Simulation summary

According to r2SCAN, Li₂AgAsS₄ (No. 121) has an electron density of states mass of 1.2 m_e, an effective density of conduction states at 300 K of 3.5e+19 per cm³, a distance to the next conduction band of 1.52 eV, a hole mass of 1.5 m_e, a hole density of states mass of 3.9 m_e and an effective density of valence states at 300 K of 1.9e+20 per cm³.
According to r²SCAN+rVV10, C₃₂H₂₂Cl₂N₂O₄Pd (No. 2) has an electron density of states mass of 5.6 m_e, an effective density of conduction states at 300 K of 3.3e+20 per cm³, a distance to the next conduction band of 0.10 eV, a hole mass of 13 m_e, a hole density of states mass of 10 m_e and an effective density of valence states at 300 K of 8.4e+20 per cm³.
At the r2SCAN level, K₂Ga₂O(PO₄)₂ (No. 2) shows an electron density of states mass of 0.53 m_e, an effective density of conduction states at 300 K of 9.7e+18 per cm³, a distance to the next conduction band of 2.88 eV, a hole mass of 6.8 m_e, a hole density of states mass of 6.9 m_e and an effective density of valence states at 300 K of 4.5e+20 per cm³.
According to r²SCAN+rVV10, C₁₂H₁₄N₂O₄Zn (No. 2) has an electron density of states mass of 5.7 m_e, an effective density of conduction states at 300 K of 3.4e+20 per cm³, a distance to the next conduction band of 0.21 eV, a hole mass of 6.5 m_e, a hole density of states mass of 4.6 m_e and an effective density of valence states at 300 K of 2.4e+20 per cm³.
According to r²SCAN+U, Y2Mo2O7 (I41/a) has an electron density of states mass of 1.1 m_e, an effective density of conduction states at 300 K of 3.1e+19 per cm³, a distance to the next conduction band of its spin of 0.40 eV, a distance to the conduction bottom of the other spin of 1.27 eV, a hole mass of 1.9 m_e and a hole density of states mass of 3.7 m_e.
At the r²SCAN+rVV10 level, Rb₃GaP₂ (No. 72) shows an electron density of states mass of 0.20 m_e, an effective density of conduction states at 300 K of 2.2e+18 per cm³, a distance to the next conduction band of 1.07 eV, a hole mass of 1.3 m_e, a hole density of states mass of 2.0 m_e and an effective density of valence states at 300 K of 7e+19 per cm³.
According to r²SCAN+rVV10, K₂ThI₂Br₄ (No. 139) has an electron density of states mass of 4.5 m_e, an effective density of conduction states at 300 K of 2.4e+20 per cm³, a distance to the next conduction band of 0.13 eV, a hole mass of 1.4 m_e, a hole density of states mass of 3.9 m_e and an effective density of valence states at 300 K of 1.9e+20 per cm³.
At the r2SCAN level, Sr₃HgPtO₆ (No. 167) shows an electron density of states mass of 0.49 m_e, an effective density of conduction states at 300 K of 8.5e+18 per cm³, a distance to the next conduction band of 1.09 eV, a hole mass of 1.9 m_e, a hole density of states mass of 4.3 m_e and an effective density of valence states at 300 K of 2.3e+20 per cm³.
At the r2SCAN level, K2Bi(IO3)5 (Aem2) shows an electron density of states mass of 2.7 m_e, an effective density of conduction states at 300 K of 1.1e+20 per cm³, a distance to the next conduction band of 0.00 eV, a hole mass of 2.8 m_e, a hole density of states mass of 2.7 m_e and an effective density of valence states at 300 K of 1.1e+20 per cm³.
According to r²SCAN+rVV10, C₄H₈N₂O₂S (No. 2) has an electron density of states mass of 5.6 m_e, an effective density of conduction states at 300 K of 3.3e+20 per cm³, a distance to the next conduction band of 0.18 eV, a hole mass of 9.5 m_e, a hole density of states mass of 11 m_e and an effective density of valence states at 300 K of 9.1e+20 per cm³.
According to r2SCAN, Ba₃ZrTi₂O₉ (No. 164) has an electron density of states mass of 2.7 m_e, an effective density of conduction states at 300 K of 1.1e+20 per cm³, a distance to the next conduction band of 0.00 eV, a hole mass of 2.0 m_e, a hole density of states mass of 6.2 m_e and an effective density of valence states at 300 K of 3.8e+20 per cm³.
According to r²SCAN+rVV10, Rb₂ZnAsH (No. 11) has an electron density of states mass of 0.68 m_e, an effective density of conduction states at 300 K of 1.4e+19 per cm³, a distance to the next conduction band of 0.34 eV, a hole mass of 1.7 m_e, a hole density of states mass of 6.7 m_e and an effective density of valence states at 300 K of 4.3e+20 per cm³.
According to r2SCAN, Ba3Yb2O5Te (P4/mmm) has an electron density of states mass of 11 m_e, an effective density of conduction states at 300 K of 8.9e+20 per cm³, a distance to the next conduction band of its spin of 2.99 eV, a hole mass of 1.1 m_e, a hole density of states mass of 2.6 m_e and an effective density of valence states at 300 K of 1e+20 per cm³.
According to r2SCAN, NaLa₂PaO₆ (No. 146) has an electron density of states mass of 29 m_e, an effective density of conduction states at 300 K of 3.9e+21 per cm³, a distance to the next conduction band of 0.51 eV, a hole mass of 7.4 m_e, a hole density of states mass of 17 m_e and an effective density of valence states at 300 K of 1.7e+21 per cm³.
At the r²SCAN+rVV10 level, Cs₃TiCl₇ (No. 127) shows an electron density of states mass of 14 m_e, an effective density of conduction states at 300 K of 1.3e+21 per cm³, a distance to the next conduction band of 0.00 eV, a hole mass of 4.3 m_e, a hole density of states mass of 17 m_e and an effective density of valence states at 300 K of 1.8e+21 per cm³.
According to r²SCAN+rVV10, LiAu(IO₃)₄ (No. 2) has an electron density of states mass of 5.4 m_e, an effective density of conduction states at 300 K of 3.2e+20 per cm³, a distance to the next conduction band of 1.53 eV, a hole mass of 2.2 m_e, a hole density of states mass of 2.3 m_e and an effective density of valence states at 300 K of 8.7e+19 per cm³.
According to r²SCAN+U, Mn₂Si₂O₇ (No. 12) has an electron density of states mass of 1.9 m_e, an effective density of conduction states at 300 K of 6.6e+19 per cm³, a distance to the next conduction band of its spin of 2.45 eV, a hole mass of 4.5 m_e, a hole density of states mass of 6.6 m_e and an effective density of valence states at 300 K of 4.2e+20 per cm³.
According to r²SCAN+U, AgMnF₆ (No. 139) has an electron density of states mass of 1.8 m_e, an effective density of conduction states at 300 K of 6.3e+19 per cm³, a distance to the next conduction band of its spin of 2.60 eV, a hole mass of 0.93 m_e, a hole density of states mass of 2.2 m_e and an effective density of valence states at 300 K of 8.2e+19 per cm³.
At the r²SCAN+rVV10 level, KScGeS₄ (No. 11) shows an electron density of states mass of 1.9 m_e, an effective density of conduction states at 300 K of 6.4e+19 per cm³, a distance to the next conduction band of 0.29 eV, a hole mass of 1.2 m_e, a hole density of states mass of 4.5 m_e and an effective density of valence states at 300 K of 2.4e+20 per cm³.
At the r²SCAN+rVV10 level, C12H20Ge2O2 (P21/c) shows an electron density of states mass of 9.1 m_e, an effective density of conduction states at 300 K of 6.9e+20 per cm³, a distance to the next conduction band of 0.00 eV, a hole mass of 2.6 m_e, a hole density of states mass of 7.4 m_e and an effective density of valence states at 300 K of 5e+20 per cm³.
At the r2SCAN level, Li₄CaB₁₀O₁₆(OH)₄ (No. 30) shows an electron density of states mass of 0.81 m_e, an effective density of conduction states at 300 K of 1.8e+19 per cm³, a distance to the next conduction band of 0.75 eV, a hole mass of 5.9 m_e, a hole density of states mass of 4.3 m_e and an effective density of valence states at 300 K of 2.2e+20 per cm³.
According to r2SCAN, CaCuP₂O₇ (No. 14) has an electron density of states mass of 23 m_e, an effective density of conduction states at 300 K of 2.8e+21 per cm³, a distance to the next conduction band of its spin of 0.02 eV, a hole mass of 6.0 m_e, a hole density of states mass of 9.1 m_e and an effective density of valence states at 300 K of 6.8e+20 per cm³.
According to r²SCAN+rVV10, K₂Pb₃Br₈ (No. 12) has an electron density of states mass of 0.61 m_e, an effective density of conduction states at 300 K of 1.2e+19 per cm³, a distance to the next conduction band of 0.69 eV, a hole mass of 2.7 m_e, a hole density of states mass of 4.1 m_e and an effective density of valence states at 300 K of 2.1e+20 per cm³.
At the r2SCAN level, alpha-copper(II) nitrate shows an electron density of states mass of 11 m_e, an effective density of conduction states at 300 K of 9.1e+20 per cm³, a distance to the next conduction band of its spin of 0.00 eV, a hole mass of 3.4 m_e, a hole density of states mass of 3.2 m_e and an effective density of valence states at 300 K of 1.5e+20 per cm³.
At the r2SCAN level, SmPuN₂Br (No. 11) shows an electron density of states mass of 11 m_e, an effective density of conduction states at 300 K of 9.3e+20 per cm³, a distance to the next conduction band of its spin of 0.01 eV, a hole mass of 3.6 m_e, a hole density of states mass of 5.8 m_e and an effective density of valence states at 300 K of 3.5e+20 per cm³.
According to r2SCAN, Ti(AsO₄)F (No. 15) has an electron density of states mass of 3.8 m_e, an effective density of conduction states at 300 K of 1.8e+20 per cm³, a distance to the next conduction band of 0.10 eV, a hole mass of 3.4 m_e, a hole density of states mass of 3.6 m_e and an effective density of valence states at 300 K of 1.7e+20 per cm³.
At the r2SCAN level, Y2ZnS4 (Pnma) shows an electron density of states mass of 1.1 m_e, an effective density of conduction states at 300 K of 2.8e+19 per cm³, a distance to the next conduction band of 0.01 eV, a hole mass of 0.90 m_e, a hole density of states mass of 1.0 m_e and an effective density of valence states at 300 K of 2.5e+19 per cm³.
According to r²SCAN+rVV10, Sr2NBr (P63/mmc) has an electron density of states mass of 1.6 m_e, an effective density of conduction states at 300 K of 4.8e+19 per cm³, a distance to the next conduction band of 0.20 eV, a hole mass of 15 m_e, a hole density of states mass of 28 m_e and an effective density of valence states at 300 K of 3.7e+21 per cm³.
At the r²SCAN+rVV10 level, KNbI₃Cl₃ (No. 160) shows an electron density of states mass of 6.0 m_e, an effective density of conduction states at 300 K of 3.7e+20 per cm³, a distance to the next conduction band of 0.00 eV, a hole mass of 1.1 m_e, a hole density of states mass of 2.9 m_e and an effective density of valence states at 300 K of 1.3e+20 per cm³.
At the r²SCAN+rVV10 level, C₃₀H₄₆ (No. 2) shows an electron density of states mass of 9.7 m_e, an effective density of conduction states at 300 K of 7.5e+20 per cm³, a distance to the next conduction band of 0.16 eV, a hole mass of 7.0 m_e, a hole density of states mass of 6.6 m_e and an effective density of valence states at 300 K of 4.3e+20 per cm³.
According to r²SCAN+rVV10, Tl₃InO₃ (No. 11) has an electron density of states mass of 0.47 m_e, an effective density of conduction states at 300 K of 8.1e+18 per cm³, a distance to the next conduction band of 0.00 eV, a hole mass of 0.69 m_e, a hole density of states mass of 2.1 m_e and an effective density of valence states at 300 K of 7.6e+19 per cm³.
According to r²SCAN+U, RaFeO2Br (Cmcm) has an electron density of states mass of 4.0 m_e, an effective density of conduction states at 300 K of 2e+20 per cm³, a distance to the next conduction band of its spin of 0.06 eV, a hole mass of 1.7 m_e, a hole density of states mass of 5.0 m_e and an effective density of valence states at 300 K of 2.8e+20 per cm³.